trigonal ZrNi3Zn2 (10-10) surface in P-3m1, 3.6 Å thick layer | AM05 | vacuum work function 2.9 eV
orthorhombic ordered Cs0.5K0.5S in Imm2 | r2SCAN | length of lattice vector a 4.942 Å | cell length b 7.262 Å | lattice constant c 8.666 Å | D_calc 2.522 g/cm³ | nearest-neighbor distance averaged over all atoms 2.711 Å | average distance between K and its 6 nearest neighbours 3.363 Å
CeNi2Ge2 in I4/mmm | PET-OMat-S (machine-learned potential) | formation energy from the elements -0.7 eV atom⁻¹
monoclinic Te2AsPS in C2/m | rVV10 | average distance between As and its 6 nearest neighbours 2.789 Å | average distance between P and its 6 nearest neighbours 2.754 Å
rhombohedral Sr3Li2AuSn3 in R32 | r2SCAN+SOC | formation energy from the elements -0.7 eV atom⁻¹
rhombohedral Ba2Pd6AuB in R-3m, neutral Pd antisite on the Au site, 40 atoms/cell | PBEsol | mean density of states in a window of roughly ±0.4 eV centred on EF 0.312 states/eV per atom
Zr4CoPd in P4/mcc | PET-OMat-S (machine-learned potential) | lowest zone-center optical phonon frequency (negative if imaginary) 79.07 cm⁻¹
monoclinic MnCoPtNi6 in Cm | PET-OMat-S (machine-learned potential) | Hill-averaged shear modulus GH 85.00 GPa | isotropic Young's modulus in the Voigt–Reuss–Hill (VRH) scheme 214.4 GPa | highest Γ-point phonon frequency of the simulation cell 256.9 cm⁻¹ | ΔE_mix vs. C2/m Co2PtNi6 and C2/m Mn2PtNi6 1.074 meV atom⁻¹ | ν_VRH 0.261 | polycrystalline longitudinal sound velocity 5.003 km s⁻¹
Ga5Al2As7 in Imm2, neutral Al vacancy, 28-atom cell | HSE06 (remark: doubtful) | theoretical largest spacing between adjacent energy levels near the Fermi level 0.737 eV | total spin magnetic moment of the cell 0.251 Bohr magnetons | largest single-site spin moment (m_max) 0.094 Bohr magnetons
monoclinic YCo4Ni8 in C2/m, neutral Y antisite on the Co site, pure-element reservoirs, 26-atom supercell | HSE06 (remark: doubtful: it includes the strain energy of another functional's geometry) | formation enthalpy 3.2 eV
orthorhombic ordered Na2AgP0.5Sb0.5 in Amm2, neutral missing Sb atom, pure-element reservoirs, 32-atom supercell | LDA (remark: doubtful: it includes the strain energy of another functional's geometry) | formation enthalpy 2.6 eV
monoclinic LaBiO4 (001) surface in C2/c, 10.3 Å thick layer | HSE12 | theoretical minimum direct band gap 2.786 eV
rhombohedral Ti4V9 in R-3m | LDA | mean density of states in a window of roughly ±0.4 eV centred on EF 1.633 states/eV per atom
monoclinic ordered Sn0.4Si0.1Ge0.5 in Cm, neutral missing Ge atom (site 4 of 5), 30 atoms/cell | LDA | mean density of states in a window of roughly ±0.4 eV centred on EF 0.198 states/eV per atom
hexagonal TaFeB4 (11-20) surface in P6/mmm, 7.7 Å thick layer | r2SCAN | nearest-neighbor distance averaged over all atoms 1.920 Å | film thickness (nucleus to nucleus) 6.162 Å | minimum interatomic distance 1.717 Å
rhombohedral Sc4IrPt2Zn in R-3m, Mg-on-Sc substitution (8-fold site), 1/16 substitution | r2SCAN | mean density of states in a window of roughly ±0.4 eV centred on EF 0.464 states/eV per atom